Simulation summary

Formula	Symmetry	System	Theory	Remark	Result
rock-salt NTi	-	Re_Ti–V_Ti center, most stable configuration on the diffusion path	PBEsol	a rival form or path lies close; not checked against measurements	lowest principal elastic dipole moment (positive sign: defect expands the lattice) -5.0 eV; middle principal value of the elastic dipole tensor Pij (positive = expands the crystal) -5.0 eV; highest principal component of the elastic dipole tensor, P_max (positive for expansion of the host) -3.6 eV
hexagonal AlN	No. 186	Ge_N at the (0001) I2 stacking fault, in the q = -1 charge state	r2SCAN	-	Bader charge of Ge at the site nearest the fault plane -2.77 e; nearest-neighbour distance of Ge at the site closest to the fault plane 2.2 angstrom; net atomic charge of Ge from Bader analysis, far from the fault -2.83 e; shortest interatomic distance to Ge at a site far from the fault 2.198 angstrom